{"formula": "GeSbTe", "sg": "P-3m1", "xc": "r²SCAN+rVV10", "avg. imaginary dielectric constant from band-to-band transitions (800–2500 nm)": 29.6, "mean absorption cross section per unit volume of a small sphere in water at wavelengths from 700 to 1350 nm [μm² per μm³]": 2.5, "mean absorption cross section per unit volume of a small sphere in water at wavelengths from 400 to 700 nm [μm² per μm³]": 8.2}
{"formula": "Hf2MnS4", "sg": "Fd-3m", "xc": "r2SCAN", "avg. imaginary dielectric constant from band-to-band transitions (800–2500 nm)": 11.3, "mean absorption cross section per unit volume of a small sphere in water at wavelengths from 700 to 1350 nm [μm² per μm³]": 21.0, "mean absorption cross section per unit volume of a small sphere in water at wavelengths from 400 to 700 nm [μm² per μm³]": 10.8}
{"formula": "PtNiMg2Ca8", "sg": "P422", "xc": "r2SCAN", "avg. imaginary dielectric constant from band-to-band transitions (800–2500 nm)": 26.0, "mean absorption cross section per unit volume of a small sphere in water at wavelengths from 700 to 1350 nm [μm² per μm³]": 5.5, "mean absorption cross section per unit volume of a small sphere in water at wavelengths from 400 to 700 nm [μm² per μm³]": 55.9}
{"formula": "V2H", "sg": "P4_2/mnm", "xc": "r2SCAN", "avg. imaginary dielectric constant from band-to-band transitions (800–2500 nm)": 33.4, "mean absorption cross section per unit volume of a small sphere in water at wavelengths from 700 to 1350 nm [μm² per μm³]": 4.4, "mean absorption cross section per unit volume of a small sphere in water at wavelengths from 400 to 700 nm [μm² per μm³]": 9.9}
{"formula": "B2 RuAl", "sg": "Pm-3m", "xc": "r2SCAN", "avg. imaginary dielectric constant from band-to-band transitions (800–2500 nm)": 2.4, "mean absorption cross section per unit volume of a small sphere in water at wavelengths from 700 to 1350 nm [μm² per μm³]": 1.9, "mean absorption cross section per unit volume of a small sphere in water at wavelengths from 400 to 700 nm [μm² per μm³]": 28.2}
{"formula": "Sc3Si5", "sg": "P-62m", "xc": "r2SCAN", "avg. imaginary dielectric constant from band-to-band transitions (800–2500 nm)": 41.5, "mean absorption cross section per unit volume of a small sphere in water at wavelengths from 700 to 1350 nm [μm² per μm³]": 4.2, "mean absorption cross section per unit volume of a small sphere in water at wavelengths from 400 to 700 nm [μm² per μm³]": 10.1}
{"formula": "Nb2Se", "sg": "P4/nmm", "xc": "r2SCAN", "avg. imaginary dielectric constant from band-to-band transitions (800–2500 nm)": 38.3, "mean absorption cross section per unit volume of a small sphere in water at wavelengths from 700 to 1350 nm [μm² per μm³]": 4.4, "mean absorption cross section per unit volume of a small sphere in water at wavelengths from 400 to 700 nm [μm² per μm³]": 14.2}
{"formula": "CsCl-type MnV", "xc": "r2SCAN", "avg. imaginary dielectric constant from band-to-band transitions (800–2500 nm)": 24.2, "mean absorption cross section per unit volume of a small sphere in water at wavelengths from 700 to 1350 nm [μm² per μm³]": 5.7, "mean absorption cross section per unit volume of a small sphere in water at wavelengths from 400 to 700 nm [μm² per μm³]": 9.5}
{"formula": "Ir2RuNi2", "sg": "C2/m", "xc": "r²SCAN+rVV10", "avg. imaginary dielectric constant from band-to-band transitions (800–2500 nm)": 91.6, "mean absorption cross section per unit volume of a small sphere in water at wavelengths from 700 to 1350 nm [μm² per μm³]": 2.0, "mean absorption cross section per unit volume of a small sphere in water at wavelengths from 400 to 700 nm [μm² per μm³]": 6.9}
{"formula": "InPtNa2", "sg": "F-43m", "xc": "r2SCAN", "avg. imaginary dielectric constant from band-to-band transitions (800–2500 nm)": 26.1, "mean absorption cross section per unit volume of a small sphere in water at wavelengths from 700 to 1350 nm [μm² per μm³]": 3.6, "mean absorption cross section per unit volume of a small sphere in water at wavelengths from 400 to 700 nm [μm² per μm³]": 36.1}
{"formula": "CoFe3Pa2", "sg": "Cm", "xc": "r2SCAN", "avg. imaginary dielectric constant from band-to-band transitions (800–2500 nm)": 53.1, "mean absorption cross section per unit volume of a small sphere in water at wavelengths from 700 to 1350 nm [μm² per μm³]": 4.0, "mean absorption cross section per unit volume of a small sphere in water at wavelengths from 400 to 700 nm [μm² per μm³]": 11.0}
{"formula": "Sc2HfSe4", "sg": "Cmmm", "xc": "r2SCAN", "avg. imaginary dielectric constant from band-to-band transitions (800–2500 nm)": 4.8, "mean absorption cross section per unit volume of a small sphere in water at wavelengths from 700 to 1350 nm [μm² per μm³]": 22.5, "mean absorption cross section per unit volume of a small sphere in water at wavelengths from 400 to 700 nm [μm² per μm³]": 10.4}
{"formula": "MnSb7", "sg": "R-3m", "xc": "r2SCAN", "avg. imaginary dielectric constant from band-to-band transitions (800–2500 nm)": 99.9, "mean absorption cross section per unit volume of a small sphere in water at wavelengths from 700 to 1350 nm [μm² per μm³]": 1.4, "mean absorption cross section per unit volume of a small sphere in water at wavelengths from 400 to 700 nm [μm² per μm³]": 5.1}
{"formula": "Hg2Ga3", "sg": "I-43d", "xc": "r2SCAN", "avg. imaginary dielectric constant from band-to-band transitions (800–2500 nm)": 99.9, "mean absorption cross section per unit volume of a small sphere in water at wavelengths from 700 to 1350 nm [μm² per μm³]": 1.4, "mean absorption cross section per unit volume of a small sphere in water at wavelengths from 400 to 700 nm [μm² per μm³]": 7.2}
{"formula": "IrPdPt", "sg": "P4/nmm", "xc": "r²SCAN+rVV10", "avg. imaginary dielectric constant from band-to-band transitions (800–2500 nm)": 78.9, "mean absorption cross section per unit volume of a small sphere in water at wavelengths from 700 to 1350 nm [μm² per μm³]": 1.7, "mean absorption cross section per unit volume of a small sphere in water at wavelengths from 400 to 700 nm [μm² per μm³]": 9.4}
{"formula": "IrNi2Ba2", "sg": "R-3m", "xc": "r²SCAN+rVV10", "avg. imaginary dielectric constant from band-to-band transitions (800–2500 nm)": 22.0, "mean absorption cross section per unit volume of a small sphere in water at wavelengths from 700 to 1350 nm [μm² per μm³]": 7.0, "mean absorption cross section per unit volume of a small sphere in water at wavelengths from 400 to 700 nm [μm² per μm³]": 19.1}
{"formula": "PdBiY4Te3", "sg": "R3m", "xc": "r²SCAN+rVV10", "avg. imaginary dielectric constant from band-to-band transitions (800–2500 nm)": 7.3, "mean absorption cross section per unit volume of a small sphere in water at wavelengths from 700 to 1350 nm [μm² per μm³]": 18.7, "mean absorption cross section per unit volume of a small sphere in water at wavelengths from 400 to 700 nm [μm² per μm³]": 13.3}
{"formula": "Ca4MgRu", "sg": "F-43m", "xc": "r2SCAN", "avg. imaginary dielectric constant from band-to-band transitions (800–2500 nm)": 43.6, "mean absorption cross section per unit volume of a small sphere in water at wavelengths from 700 to 1350 nm [μm² per μm³]": 5.2, "mean absorption cross section per unit volume of a small sphere in water at wavelengths from 400 to 700 nm [μm² per μm³]": 32.6}
{"formula": "Cu4Si", "sg": "P2_13", "xc": "r2SCAN", "avg. imaginary dielectric constant from band-to-band transitions (800–2500 nm)": 51.2, "mean absorption cross section per unit volume of a small sphere in water at wavelengths from 700 to 1350 nm [μm² per μm³]": 4.2, "mean absorption cross section per unit volume of a small sphere in water at wavelengths from 400 to 700 nm [μm² per μm³]": 14.7}
{"formula": "BSb3N", "sg": "P321", "xc": "r2SCAN", "avg. imaginary dielectric constant from band-to-band transitions (800–2500 nm)": 47.6, "mean absorption cross section per unit volume of a small sphere in water at wavelengths from 700 to 1350 nm [μm² per μm³]": 2.2, "mean absorption cross section per unit volume of a small sphere in water at wavelengths from 400 to 700 nm [μm² per μm³]": 7.9}
{"formula": "GaIn6", "sg": "Pbcm", "xc": "r2SCAN", "avg. imaginary dielectric constant from band-to-band transitions (800–2500 nm)": 110.5, "mean absorption cross section per unit volume of a small sphere in water at wavelengths from 700 to 1350 nm [μm² per μm³]": 1.1, "mean absorption cross section per unit volume of a small sphere in water at wavelengths from 400 to 700 nm [μm² per μm³]": 4.1}
{"formula": "V2Ti3O6", "sg": "C2/m", "case": "wavelength: 633, thickness: 10", "xc": "r2SCAN", "avg. imaginary dielectric constant from band-to-band transitions (800–2500 nm)": 9.6}
{"formula": "Rh13Al2", "sg": "P-1", "xc": "r2SCAN", "avg. imaginary dielectric constant from band-to-band transitions (800–2500 nm)": 119.8, "mean absorption cross section per unit volume of a small sphere in water at wavelengths from 700 to 1350 nm [μm² per μm³]": 1.6, "mean absorption cross section per unit volume of a small sphere in water at wavelengths from 400 to 700 nm [μm² per μm³]": 8.4}
{"formula": "CdIn", "sg": "R-3m", "xc": "r2SCAN", "avg. imaginary dielectric constant from band-to-band transitions (800–2500 nm)": 77.6, "mean absorption cross section per unit volume of a small sphere in water at wavelengths from 700 to 1350 nm [μm² per μm³]": 0.8, "mean absorption cross section per unit volume of a small sphere in water at wavelengths from 400 to 700 nm [μm² per μm³]": 3.2}